First-principles data

## the gas-phase ligand exchange BHCl2 + SiH4 → BH2Cl + SiH3Cl
ωB97M-V//ωB97X-D3(BJ) results
Eckart tunneling correction factor for the highest transition state at 100 °C: 1.1
Eckart tunneling correction factor for the highest transition state at 200 °C: 1
Eckart tunneling correction factor for the highest transition state at 300 °C: 1
Eckart tunneling correction factor for the highest transition state at 400 °C: 1

## wurtzite AlN in P6$_{3}$mc, No. 186, vacancy–Be defect pair (Vac$_\text{N}$–Be$_\text{Al}$), charge +1, Cs symmetry, atom: the defect's Be, with 3 N as neighbours
HSE06 at r2SCAN's lattice results
highest local vibrational mode (LVM) frequency with only this atom allowed to move: 688 1/cm

## Zn on the Ru site at the Σ3 (111)[1$\bar{1}$0] symmetric tilt grain boundary of CsCl-type RuAl, solute coverage 1.62 atoms/nm²
DFT (PBEsol) results
remark: not checked against measurements
segregation energy at the most favorable site relative to the corresponding bulk RuAl site, negative if segregating: -0.22 eV

## θ-Al$_{2}$O$_{3}$ in C2/m, No. 12, vacancy–Mg defect pair (Vac$_\text{O}$–Mg$_\text{Al}$), charge 0, spin 1/2, on the O site with 3 Al at a mean 1.83 Å and the Al site with 6 O at a mean 1.93 Å, about C1 symmetry, nucleus: Al with 3 O at 1.74 to 1.78 Å, with the most spin
PBEsol on HSE06 geometries results
remark: this charge is never the stable one
²⁷Al nuclear quadrupole coupling constant (NQCC): 8.88 MHz
net unpaired spin inside the atomic Voronoi polyhedron: 0.429 electrons

## A-type La$_{2}$O$_{3}$, N–Ge defect pair (N$_\text{O}$–Ge$_\text{La}$), charge +1, spin 1/2, on the O site with 4 La at a mean 2.39 Å, about C1 symmetry, nucleus: O with 5 La at 2.41 to 2.90 Å and 1 N at 2.75 Å, 2.75 Å from the atom with the most spin
DD-PBE0 on HSE06 geometries results
remark: this charge is never the stable one
isotropic ¹⁷O hyperfine constant A$_{iso}$: -25.0 MHz
uniaxial hyperfine constant b of the oxygen-17 nucleus (A∥ = a + 2b): -19.1 MHz
electric quadrupole interaction constant eQV_zz/h of O-17: 0.89 MHz
net unpaired spin inside the atomic Voronoi polyhedron: 0.114 electrons

## rutile GeO$_{2}$ in P4$_{2}$/mnm, No. 136, Ge-site Ag (Ag$_\text{Ge}$), spin magnetic moments of 1 and 2 μB in charge states 0 and -1, respectively
DD-r2SCAN results
remark: such barriers missed their lab check, and real ones can be far lower
classical barrier for electron capture at charge state 0 (configuration-coordinate diagram): 1.02 eV
Marcus activation energy for electron capture by the defect in charge state 0: 1.31 eV
Marcus barrier for hole capture in charge state -1: 0.18 eV

## aqueous Hf-O scission with the HF/H$_{3}$O⁺ pair as the etchant (Hf(OH)F$_{2}$-OHf(OH)$_{3}$ cluster for HfO$_{2}$), 3 more waters included explicitly, 1 mol dm⁻³ etchant with its components already associated, metal first takes up the new ligand
LC-ωPBE-D3(BJ)/SMD//B3LYP-D4 results
remark: this method missed its lab check; includes the metal's uptake of water; the metal may hold too few waters; forms with a further bridge, which can be much lower, were left out
ΔG(separated reactants → reactant complex) at 25 °C: -170.4 kJ/mol
Gibbs free energy at 25 °C of intermediate Int1 (after the metal binds a new ligand other than water, before bond cleavage) referenced to the infinitely separated reactants: -196.1 kJ/mol
Gibbs free energy of TS2 (2 H transfers) relative to the separated reactants at 25 °C: -158.0 kJ/mol
Gibbs free energy change at 25 °C from the separated reactants to the second intermediate, with the bond intact and a new non-water ligand on the metal center: -209.7 kJ/mol
Gibbs energy ΔG of the Hf–O bond-breaking transition state TS3 at 25 °C referenced to infinitely separated reactants: -148.2 kJ/mol
Gibbs energy ΔG of the post-reactive complex relative to the reactants at infinite separation (25 °C): -193.7 kJ/mol

## α-AlF3(01-12) at its sixfold site, reaction AlCl3* → Al vacancy + AlCl3(g) at a top Al atom (originally bonded to 6 F), 1.92 nm² cell
r2SCAN+rVV10 results
remark: not checked against measurements; a state may be metastable
ΔE$_{des}$ of the etch product: 3.85 eV